First-principles data

[r2SCAN] W2Ta2HfC5 in R-3m, non-spin-polarized: calculated band gap = 0.00 eV
[HSE06] Ga2AlTe3 in C2/m: calculated band gap = 1.63 eV
[PBE] PtK2Sb2 in Cmcm: calculated band gap = 0.00 eV
[DD-r2SCANH with spin-orbit coupling] ScSrLiF6 in P21/c: calculated band gap = 13.30 eV
[HSE06] SnPbCs2 in C2/c: calculated band gap = 1.32 eV
[HSE06] W2LuRbO8 in R-3: calculated band gap = 6.56 eV
[DD-r2SCANH with spin-orbit coupling] Ti2TlCsO5 in Cm: calculated band gap = 4.89 eV
[HSE06] Bi4La2Te7F4 in R-3m: calculated band gap = 1.25 eV